CdTiPt₆ (space group #123) | r2SCAN | density of states within about 0.2 eV of the Fermi level: 0.680 states/eV per atom
Co7Pd (space group P-6m2), +0.5% biaxial strain in the (10-10) plane | r2SCAN | density of states within about 0.2 eV of the Fermi level: 0.779 states/eV per atom | spin polarisation near the Fermi level: -68.27 % | largest spin moment on one atom: 1.896 μB
TaSnSe₂ (space group #194) | HSE06 | density of states within about 0.2 eV of the Fermi level: 0.315 states/eV per atom | shear modulus (Hill average): 28.38 GPa | Young's modulus (Hill average): 74.70 GPa | elastic constant C11: 141.6 GPa | elastic constant C12: 42.24 GPa | elastic constant C13: 18.67 GPa
TiRu₃CN₃ (space group #156), on the lattice of TiNb3CN3 | vdW-DF3-opt1 | density of states within about 0.2 eV of the Fermi level: 0.824 states/eV per atom
CoNi₂InSb (space group #156) | PBEsol | density of states within about 0.2 eV of the Fermi level: 0.774 states/eV per atom | shear modulus (Hill average): 56.26 GPa | Young's modulus (Hill average): 149.7 GPa | elastic constant C11: 237.6 GPa | elastic constant C12: 151.0 GPa | elastic constant C13: 75.43 GPa
shandite-type Rh₃Pb₂S₂, +0.8% biaxial strain in the (0001) plane | rVV10+SOC | density of states within about 0.2 eV of the Fermi level: 0.579 states/eV per atom
Sn₂TiSe₅Te (space group #156) | r2SCAN | density of states within about 0.2 eV of the Fermi level: 0.218 states/eV per atom
Cd₂LaAuTe₄ (space group #10) | r2SCAN | density of states within about 0.2 eV of the Fermi level: 0.166 states/eV per atom
Ti₃Al₄ (space group #139) | LAK | density of states within about 0.2 eV of the Fermi level: 0.672 states/eV per atom
ScHfAu4Si2 (space group Amm2) | r2SCAN-L | density of states within about 0.2 eV of the Fermi level: 0.289 states/eV per atom
Hf₂InTe₄ (space group #10), +3% uniaxial strain along [010], other dimensions held | PBEsol | density of states within about 0.2 eV of the Fermi level: 0.415 states/eV per atom | energy relative to the unstrained cell: 4.997 meV/atom | uniaxial stress, positive in tension: 1.712 GPa
PtAu (space group #221) | WC+SOC | density of states within about 0.2 eV of the Fermi level: 0.714 states/eV per atom | mean Fermi velocity: 4.341 10⁵ m/s